First-principles data

Formula & System & Functional & Result \\
\hline
isolated neutral Ti–Cr diatomic system & spin-polarized (unrestricted), lowest state found & scalar-relativistic r²SCAN & total spin squared ⟨S²⟩ at an interatomic distance of 0.2 Å 2.00; total spin squared ⟨S²⟩ at an interatomic distance of 0.25 Å 2.01; total spin squared ⟨S²⟩ at an interatomic distance of 0.3 Å 2.01; total spin squared ⟨S²⟩ at an interatomic distance of 0.35 Å 2.01; total spin squared ⟨S²⟩ at an interatomic distance of 0.4 Å 2.01; total spin squared ⟨S²⟩ at an interatomic distance of 0.45 Å 2.01 \\
isolated neutral O–Tl diatomic system & spin-polarized (unrestricted), lowest state found & scalar-relativistic r²SCAN & total spin squared ⟨S²⟩ at an interatomic distance of 1.1 Å 0.75; total spin squared ⟨S²⟩ at an interatomic distance of 1.2 Å 0.75; total spin squared ⟨S²⟩ at an interatomic distance of 1.3 Å 0.75; total spin squared ⟨S²⟩ at an interatomic distance of 1.4 Å 0.75; total spin squared ⟨S²⟩ at an interatomic distance of 1.5 Å 0.75; total spin squared ⟨S²⟩ at an interatomic distance of 1.6 Å 0.76 \\
an isolated pair of neutral Se and Sb atoms & lowest electronic state found, spin-unrestricted & scalar-relativistic r²SCAN & total spin squared ⟨S²⟩ at an interatomic distance of 0.3 Å 0.79; total spin squared ⟨S²⟩ at an interatomic distance of 0.35 Å 0.76; total spin squared ⟨S²⟩ at an interatomic distance of 0.4 Å 0.75; total spin squared ⟨S²⟩ at an interatomic distance of 0.45 Å 1.79; total spin squared ⟨S²⟩ at an interatomic distance of 0.5 Å 3.75; total spin squared ⟨S²⟩ at an interatomic distance of 0.6 Å 3.76 \\
isolated neutral Li–C diatomic system & spin-polarized (unrestricted), lowest state found & scalar-relativistic r²SCAN & total spin squared ⟨S²⟩ at an interatomic distance of 1.2 Å 3.75; total spin squared ⟨S²⟩ at an interatomic distance of 1.3 Å 3.75; total spin squared ⟨S²⟩ at an interatomic distance of 1.4 Å 3.75; total spin squared ⟨S²⟩ at an interatomic distance of 1.5 Å 3.75 \\
isolated neutral Li–Pt diatomic system & spin-polarized (unrestricted), lowest state found & scalar-relativistic r²SCAN & total spin squared ⟨S²⟩ at an interatomic distance of 1.5 Å 0.75; total spin squared ⟨S²⟩ at an interatomic distance of 1.6 Å 0.76; total spin squared ⟨S²⟩ at an interatomic distance of 1.8 Å 0.76 \\
isolated neutral Ne–Cd diatomic system & spin-polarized (unrestricted), lowest state found & scalar-relativistic r²SCAN & total spin squared ⟨S²⟩ at an interatomic distance of 0.5 Å 2.04; total spin squared ⟨S²⟩ at an interatomic distance of 0.6 Å 2.01; total spin squared ⟨S²⟩ at an interatomic distance of 0.7 Å 2.04; total spin squared ⟨S²⟩ at an interatomic distance of 0.8 Å 2.03; total spin squared ⟨S²⟩ at an interatomic distance of 0.9 Å 2.01; total spin squared ⟨S²⟩ at an interatomic distance of 1 Å 2.00 \\
isolated neutral Na–Mn diatomic system & spin-polarized (unrestricted), lowest state found & scalar-relativistic r²SCAN & total spin squared ⟨S²⟩ at an interatomic distance of 0.15 Å 2.02; total spin squared ⟨S²⟩ at an interatomic distance of 0.2 Å 2.01; total spin squared ⟨S²⟩ at an interatomic distance of 0.25 Å 2.01; total spin squared ⟨S²⟩ at an interatomic distance of 0.3 Å 2.01; total spin squared ⟨S²⟩ at an interatomic distance of 0.35 Å 2.04; total spin squared ⟨S²⟩ at an interatomic distance of 0.4 Å 2.05 \\
isolated neutral Zr–I diatomic system & spin-polarized (unrestricted), lowest state found & scalar-relativistic r²SCAN & total spin squared ⟨S²⟩ at an interatomic distance of 0.35 Å 3.76; total spin squared ⟨S²⟩ at an interatomic distance of 0.4 Å 0.76; total spin squared ⟨S²⟩ at an interatomic distance of 0.45 Å 0.76; total spin squared ⟨S²⟩ at an interatomic distance of 0.5 Å 8.78; total spin squared ⟨S²⟩ at an interatomic distance of 0.6 Å 0.76; total spin squared ⟨S²⟩ at an interatomic distance of 0.7 Å 0.75 \\
isolated neutral Ne–Zr diatomic system & spin-polarized (unrestricted), lowest state found & scalar-relativistic r²SCAN & total spin squared ⟨S²⟩ at an interatomic distance of 1.1 Å 1.01; total spin squared ⟨S²⟩ at an interatomic distance of 1.2 Å 1.01; total spin squared ⟨S²⟩ at an interatomic distance of 1.3 Å 1.01; total spin squared ⟨S²⟩ at an interatomic distance of 1.4 Å 1.01; total spin squared ⟨S²⟩ at an interatomic distance of 1.5 Å 1.01; total spin squared ⟨S²⟩ at an interatomic distance of 1.6 Å 2.47 \\
isolated neutral Ag–Sn diatomic system & spin-polarized (unrestricted), lowest state found & scalar-relativistic r²SCAN & total spin squared ⟨S²⟩ at an interatomic distance of 0.35 Å 3.77; total spin squared ⟨S²⟩ at an interatomic distance of 0.4 Å 0.76; total spin squared ⟨S²⟩ at an interatomic distance of 0.45 Å 0.77; total spin squared ⟨S²⟩ at an interatomic distance of 0.5 Å 1.76; total spin squared ⟨S²⟩ at an interatomic distance of 0.6 Å 0.76; total spin squared ⟨S²⟩ at an interatomic distance of 0.7 Å 0.79 \\
isolated neutral Li–Ag diatomic system & spin-polarized (unrestricted), lowest state found & scalar-relativistic r²SCAN & total spin squared ⟨S²⟩ at an interatomic distance of 1.4 Å 0.00; total spin squared ⟨S²⟩ at an interatomic distance of 1.5 Å 0.00; total spin squared ⟨S²⟩ at an interatomic distance of 1.6 Å 0.00; total spin squared ⟨S²⟩ at an interatomic distance of 1.8 Å 0.00; total spin squared ⟨S²⟩ at an interatomic distance of 2 Å 0.00 \\
isolated neutral Sc–Ni diatomic system & spin-polarized (unrestricted), lowest state found & scalar-relativistic r²SCAN & total spin squared ⟨S²⟩ at an interatomic distance of 0.5 Å 3.76; total spin squared ⟨S²⟩ at an interatomic distance of 0.6 Å 0.77; total spin squared ⟨S²⟩ at an interatomic distance of 0.7 Å 0.76; total spin squared ⟨S²⟩ at an interatomic distance of 0.8 Å 0.76; total spin squared ⟨S²⟩ at an interatomic distance of 0.9 Å 0.77; total spin squared ⟨S²⟩ at an interatomic distance of 1 Å 0.77 \\
an isolated pair of neutral Nb and Sn atoms & lowest electronic state found, spin-unrestricted & scalar-relativistic r²SCAN & total spin squared ⟨S²⟩ at an interatomic distance of 2.4 Å 4.32 \\
isolated neutral Al–Ru diatomic system & spin-polarized (unrestricted), lowest state found & scalar-relativistic r²SCAN & total spin squared ⟨S²⟩ at an interatomic distance of 1.1 Å 0.76; total spin squared ⟨S²⟩ at an interatomic distance of 1.2 Å 0.76; total spin squared ⟨S²⟩ at an interatomic distance of 1.3 Å 0.76; total spin squared ⟨S²⟩ at an interatomic distance of 1.4 Å 0.76; total spin squared ⟨S²⟩ at an interatomic distance of 1.5 Å 0.78; total spin squared ⟨S²⟩ at an interatomic distance of 1.6 Å 0.81 \\
an isolated pair of neutral Al and Re atoms & lowest electronic state found, spin-unrestricted & scalar-relativistic r²SCAN & total spin squared ⟨S²⟩ at an interatomic distance of 2 Å 6.15; total spin squared ⟨S²⟩ at an interatomic distance of 2.2 Å 6.30 \\
isolated neutral Ru–Cs diatomic system & spin-polarized (unrestricted), lowest state found & scalar-relativistic r²SCAN & total spin squared ⟨S²⟩ at an interatomic distance of 1.4 Å 0.75; total spin squared ⟨S²⟩ at an interatomic distance of 1.5 Å 0.75; total spin squared ⟨S²⟩ at an interatomic distance of 1.6 Å 0.75; total spin squared ⟨S²⟩ at an interatomic distance of 1.8 Å 0.75; total spin squared ⟨S²⟩ at an interatomic distance of 2 Å 0.76; total spin squared ⟨S²⟩ at an interatomic distance of 2.2 Å 0.79 \\
an isolated pair of neutral Ag and Pb atoms & lowest electronic state found, spin-unrestricted & scalar-relativistic r²SCAN & total spin squared ⟨S²⟩ at an interatomic distance of 0.4 Å 0.76; total spin squared ⟨S²⟩ at an interatomic distance of 0.45 Å 0.75; total spin squared ⟨S²⟩ at an interatomic distance of 0.5 Å 0.76; total spin squared ⟨S²⟩ at an interatomic distance of 0.6 Å 1.73; total spin squared ⟨S²⟩ at an interatomic distance of 0.7 Å 0.76; total spin squared ⟨S²⟩ at an interatomic distance of 0.8 Å 0.75 \\
isolated neutral Xe–Ba diatomic system & spin-polarized (unrestricted), lowest state found & scalar-relativistic r²SCAN & total spin squared ⟨S²⟩ at an interatomic distance of 3.75 Å 0.00; total spin squared ⟨S²⟩ at an interatomic distance of 4 Å 0.00; total spin squared ⟨S²⟩ at an interatomic distance of 4.4 Å 0.00 \\
an isolated pair of neutral Na and Tc atoms & lowest electronic state found, spin-unrestricted & scalar-relativistic r²SCAN & total spin squared ⟨S²⟩ at an interatomic distance of 1.1 Å 2.02; total spin squared ⟨S²⟩ at an interatomic distance of 1.2 Å 2.01; total spin squared ⟨S²⟩ at an interatomic distance of 1.3 Å 2.03; total spin squared ⟨S²⟩ at an interatomic distance of 1.4 Å 2.13; total spin squared ⟨S²⟩ at an interatomic distance of 1.5 Å 2.19; total spin squared ⟨S²⟩ at an interatomic distance of 1.6 Å 2.30 \\
isolated neutral Ca–Ru diatomic system & spin-polarized (unrestricted), lowest state found & scalar-relativistic r²SCAN & total spin squared ⟨S²⟩ at an interatomic distance of 1.2 Å 0.00; total spin squared ⟨S²⟩ at an interatomic distance of 1.3 Å 0.00; total spin squared ⟨S²⟩ at an interatomic distance of 1.4 Å 0.00; total spin squared ⟨S²⟩ at an interatomic distance of 1.5 Å 0.00; total spin squared ⟨S²⟩ at an interatomic distance of 1.6 Å 0.00; total spin squared ⟨S²⟩ at an interatomic distance of 1.8 Å 2.01 \\
isolated neutral K–Se diatomic system & spin-polarized (unrestricted), lowest state found & scalar-relativistic r²SCAN & total spin squared ⟨S²⟩ at an interatomic distance of 0.2 Å 0.75; total spin squared ⟨S²⟩ at an interatomic distance of 0.25 Å 0.75; total spin squared ⟨S²⟩ at an interatomic distance of 0.3 Å 0.75; total spin squared ⟨S²⟩ at an interatomic distance of 0.35 Å 0.75; total spin squared ⟨S²⟩ at an interatomic distance of 0.4 Å 0.75; total spin squared ⟨S²⟩ at an interatomic distance of 0.45 Å 3.76 \\
an isolated pair of neutral C and N atoms & lowest electronic state found, spin-unrestricted & scalar-relativistic r²SCAN & total spin squared ⟨S²⟩ at an interatomic distance of 0.05 Å 0.77; total spin squared ⟨S²⟩ at an interatomic distance of 0.07 Å 0.78; total spin squared ⟨S²⟩ at an interatomic distance of 0.1 Å 0.76; total spin squared ⟨S²⟩ at an interatomic distance of 0.125 Å 0.75; total spin squared ⟨S²⟩ at an interatomic distance of 0.15 Å 0.75; total spin squared ⟨S²⟩ at an interatomic distance of 0.2 Å 0.75 \\
isolated neutral Hg–Pb diatomic system & spin-polarized (unrestricted), lowest state found & scalar-relativistic r²SCAN & total spin squared ⟨S²⟩ at an interatomic distance of 1.6 Å 2.01; total spin squared ⟨S²⟩ at an interatomic distance of 1.8 Å 2.01; total spin squared ⟨S²⟩ at an interatomic distance of 2 Å 2.01; total spin squared ⟨S²⟩ at an interatomic distance of 2.2 Å 2.01; total spin squared ⟨S²⟩ at an interatomic distance of 2.4 Å 2.01; total spin squared ⟨S²⟩ at an interatomic distance of 2.6 Å 2.01 \\
isolated neutral Ar–As diatomic system & spin-polarized (unrestricted), lowest state found & scalar-relativistic r²SCAN & total spin squared ⟨S²⟩ at an interatomic distance of 3 Å 3.75; total spin squared ⟨S²⟩ at an interatomic distance of 3.25 Å 3.75; total spin squared ⟨S²⟩ at an interatomic distance of 3.5 Å 3.75 \\
isolated neutral Mg–W diatomic system & spin-polarized (unrestricted), lowest state found & scalar-relativistic r²SCAN & total spin squared ⟨S²⟩ at an interatomic distance of 0.25 Å 2.02; total spin squared ⟨S²⟩ at an interatomic distance of 0.3 Å 2.03; total spin squared ⟨S²⟩ at an interatomic distance of 0.35 Å 2.02; total spin squared ⟨S²⟩ at an interatomic distance of 0.4 Å 2.02; total spin squared ⟨S²⟩ at an interatomic distance of 0.45 Å 2.04; total spin squared ⟨S²⟩ at an interatomic distance of 0.5 Å 6.00 \\
isolated neutral As–Sn diatomic system & spin-polarized (unrestricted), lowest state found & scalar-relativistic r²SCAN & total spin squared ⟨S²⟩ at an interatomic distance of 2.2 Å 0.76 \\
an isolated pair of neutral La and Pt atoms & lowest electronic state found, spin-unrestricted & scalar-relativistic r²SCAN & total spin squared ⟨S²⟩ at an interatomic distance of 0.4 Å 3.76; total spin squared ⟨S²⟩ at an interatomic distance of 0.45 Å 3.76; total spin squared ⟨S²⟩ at an interatomic distance of 0.5 Å 0.76; total spin squared ⟨S²⟩ at an interatomic distance of 0.6 Å 3.76; total spin squared ⟨S²⟩ at an interatomic distance of 0.7 Å 1.75; total spin squared ⟨S²⟩ at an interatomic distance of 0.8 Å 8.76 \\
isolated neutral Cr–La diatomic system & spin-polarized (unrestricted), lowest state found & scalar-relativistic r²SCAN & total spin squared ⟨S²⟩ at an interatomic distance of 1.3 Å 0.75; total spin squared ⟨S²⟩ at an interatomic distance of 1.4 Å 0.75; total spin squared ⟨S²⟩ at an interatomic distance of 1.5 Å 0.75; total spin squared ⟨S²⟩ at an interatomic distance of 1.6 Å 0.76; total spin squared ⟨S²⟩ at an interatomic distance of 1.8 Å 3.82; total spin squared ⟨S²⟩ at an interatomic distance of 2 Å 4.08 \\
isolated neutral Ne–Hg diatomic system & spin-polarized (unrestricted), lowest state found & scalar-relativistic r²SCAN & total spin squared ⟨S²⟩ at an interatomic distance of 0.25 Å 2.00; total spin squared ⟨S²⟩ at an interatomic distance of 0.3 Å 2.01; total spin squared ⟨S²⟩ at an interatomic distance of 0.35 Å 2.01; total spin squared ⟨S²⟩ at an interatomic distance of 0.4 Å 2.01; total spin squared ⟨S²⟩ at an interatomic distance of 0.45 Å 2.01; total spin squared ⟨S²⟩ at an interatomic distance of 0.5 Å 2.01 \\
isolated neutral N–Pb diatomic system & spin-polarized (unrestricted), lowest state found & scalar-relativistic r²SCAN & total spin squared ⟨S²⟩ at an interatomic distance of 1.1 Å 0.75; total spin squared ⟨S²⟩ at an interatomic distance of 1.2 Å 0.75; total spin squared ⟨S²⟩ at an interatomic distance of 1.3 Å 0.76; total spin squared ⟨S²⟩ at an interatomic distance of 1.4 Å 0.76; total spin squared ⟨S²⟩ at an interatomic distance of 1.5 Å 0.76; total spin squared ⟨S²⟩ at an interatomic distance of 1.6 Å 0.76 \\
isolated neutral Fe–Hg diatomic system & spin-polarized (unrestricted), lowest state found & scalar-relativistic r²SCAN & total spin squared ⟨S²⟩ at an interatomic distance of 0.35 Å 0.00; total spin squared ⟨S²⟩ at an interatomic distance of 0.4 Å 0.00; total spin squared ⟨S²⟩ at an interatomic distance of 0.45 Å 0.00; total spin squared ⟨S²⟩ at an interatomic distance of 0.5 Å 0.34; total spin squared ⟨S²⟩ at an interatomic distance of 0.6 Å 0.00; total spin squared ⟨S²⟩ at an interatomic distance of 0.7 Å 0.00 \\
isolated neutral C–Rh diatomic system & spin-polarized (unrestricted), lowest state found & scalar-relativistic r²SCAN & total spin squared ⟨S²⟩ at an interatomic distance of 0.45 Å 0.77; total spin squared ⟨S²⟩ at an interatomic distance of 0.5 Å 0.77; total spin squared ⟨S²⟩ at an interatomic distance of 0.6 Å 0.76; total spin squared ⟨S²⟩ at an interatomic distance of 0.7 Å 0.75; total spin squared ⟨S²⟩ at an interatomic distance of 0.8 Å 0.75; total spin squared ⟨S²⟩ at an interatomic distance of 0.9 Å 0.75 \\